| formula | space group | case | method | remark | result |
|---|---|---|---|---|---|
| Ti6IrPd | Pm-3 | - | r2SCAN+rVV10 | - | density of electronic states g(E) within roughly 0.4 eV on either side of the Fermi level 1.259 states/eV per atom |
| Co4Pt3Pd2Ni | P4/mmm | (110) surface, 7.5 Å film | r2SCAN | - | E_surf 2.00 J m⁻² |
| Pt3Si | Pnma | (100) surface, 13.8 Å film | BEEF-vdW | doubtful: it includes the strain energy of another functional's geometry | E_surf 1.69 J m⁻² |
| Ti2Si | P6_3/mmc | - | r2SCAN+rVV10 | - | formation energy -0.69 eV atom⁻¹ |
| In3Ga3P2SbAs3 | P1 | - | BEEF-vdW | doubtful: the gap is so narrow that the bands may be crossed or inverted | theoretical bandgap 0.02 eV |
| H3GaNF3 | C2 | substitutional aluminum impurity at the gallium site (Al(Ga)), 1 in 6 | PET-OMat-S (machine-learned potential) | - | substitutional energy -3.40 eV |
| wurtzite-stannite Cu2HgSiSe4 | - | substitutional iron impurity at the copper site (Fe(Cu)), 1 in 8 | PBEsol | - | total magnetic moment per cell 3.074 μ_B; largest single-site spin moment (m_max) 2.644 μ_B |
| La4PSb3 | Cmmm | - | HSE12s | - | theoretical bandgap 0.00 eV |
| HfSbTe4 | C2/m | - | r2SCAN+D3(BJ) | - | density of electronic states g(E) within roughly 0.2 eV on either side of the Fermi level 0.419 states/eV per atom |
| Zr6NiGe2 | P-62m | - | PET-OMat-S (machine-learned potential) | - | atomic volume 19.7 Å³ per atom |
| Ta2MoMn | P4/mmm | (110) surface, 4.4 Å film | r2SCAN | - | net magnetization 0.68 μ_B/atom |
| Nb6NiAu | Pm-3 | neutral nickel-on-niobium antisite defect (Ni(Nb)), 32-atom cell | r2SCAN | - | mean outward NN displacement Δr around the defect -0.027 Å; maximum host-atom displacement Δr_max 0.076 Å |